formula & space group & case & theory & remark & result \\
\hline
InGaS2 & - & sheet, two layers, parallel, S over a hollow & PET-OMat-S+D3(BJ) (machine-learned potential) & - & binding energy per unit area between the two layers 0.284 J/m2 \\
Mo1 Se2 & - & two-dimensional crystal, parallel-stacked bilayer, Se on top of Mo & r²SCAN+rVV10 & doubtful & electron affinity 4.07 eV \\
Ga1 In3 S2 Se2 & P3m1, #156 & - & r²SCAN+D3(BJ) & - & cell length a 3.873 Å; unit-cell parameter c 16.47 Å; density ρ 4.938 g/cc; average distance from each atom to its closest neighbor 2.537 Å; average distance d$_{avg}$ from Se to the 3 nearest atoms 2.551 Å \\
Nb1 W3 & R$\bar{3}$m, #166 & - & LDA & - & ΔH$_f$ -0.07 eV/atom \\
AlInMnNi & P4mm & 1 + 1 superlattice & LDA & - & magnetic moment per atom 0.73 Bohr magnetons per atom \\
InGaAl4P2As4 & Pmm2 & 1 + 1 superlattice & PBE+D3 & - & theoretical bandgap 1.35 eV \\
ordered SrSe$_{0.5}$S$_{0.5}$ & P4/nmm, #129 & 2:2 superlattice & PET-MAD-S 1.6+D3(BJ) (machine-learned potential) & - & V/N 28.7 Å³ per atom \\
PdNiGe2 & Pmc21 & - & r2SCAN & - & N(E) within ~0.4 eV of E$_F$ 0.299 states/eV per atom \\
ordered Hf$_{0.5}$Zr$_{0.5}$O$_2$ & Pc, #7 & - & PBE & doubtful & directional harmonic mean hole mass ⟨1/m$_h$*⟩⁻¹ 2.430 m_0 \\
half-Heusler LuPtBi & F-43m & - & PBE & - & V/N 24.7 Å³ per atom \\
O2 W1 & - & two-dimensional crystal, 2L, θ = 180°, O-over-hollow registry & r2SCAN & - & electron affinity 5.14 eV \\
HfTiSi2C4 & P3m1 & 1 + 1 superlattice & PBEsol & - & m$_e$* 0.55 m_0 \\
Bi1 In1 Se1 Te2 & - & two-dimensional crystal & LDA & doubtful & electron affinity 5.08 eV \\
AlGaPSb & Pm & 1 + 1 superlattice & LDA & - & V/N 23.8 Å³ per atom \\
Ag2 As1 Ba2 Bi1 & P$\bar{6}$m2, #187 & 1:1 superlattice & PBE & - & V/N 32.1 Å³ per atom \\
ordered Sr$_{0.5}$Ca$_{0.5}$H$_2$ & P4/nmm, #129 & 2:2 superlattice & PBE & - & Debye characteristic temperature from elastic data 452.7 K \\
B3 Fe2 Pt1 & Cmcm, #63 & - & r2SCAN & not the ground state & maximum site-projected spin moment 1.651 Bohr magnetons \\
Pt1 Se2 & - & two-dimensional crystal, bilayer, 0° twist, Se over deeper-lying Se & LDA & - & binding energy per unit area between the two layers 0.333 J/m2 \\
CoNiGe4 & R-3m & - & PBEsol & - & theoretical bandgap 0.00 eV \\
Ga1 Se1 Te1 Tl1 & - & two-dimensional crystal & r²SCAN+D3(BJ) & doubtful & electron affinity 4.72 eV \\
ordered GaSe$_{0.5}$S$_{0.5}$ & - & two-dimensional crystal, parallel-stacked bilayer, S on top of Ga & PBE+D3(BJ) & doubtful & ionization energy 5.45 eV \\
As1 Ga2 N1 & P3m1, #156 & - & PBEsol & - & N(E) within ~0.4 eV of E$_F$ 0.142 states/eV per atom \\
EuGe2 & P6/mmm & - & LDA & - & magnetic moment per atom 2.28 Bohr magnetons per atom \\
IrNiPtCu3 & P3m1 & 2 + 2 superlattice & SevenNet-0 (machine-learned potential) & - & V/N 13.1 Å³ per atom \\